Simulation summary

Task: estimate the r2SCAN ΔSCF on r2SCAN+rVV10 geometries result for an O atom (in C9H24HfN3O3; bonded to 2 O) of the adsorbed product of the step O-Hf(NEtMe)3* + O3 → O-Hf(NEtMe)2(NMeCHMe-OOOH)* (earlier: Hf(NEtMe)4 binds at O-H and loses NEtMe as HNEtMe) on SiO<sub>2</sub>(101) (α-cristobalite, single SiOH: 4.9 nm⁻²) (coverage 0.61 per nm²) (remark: its lab check passed, but had no case like this; the product may have lower forms).
Answer: initial-state contribution to the O 1s core-level shift relative to the substrate peak 3.18 eV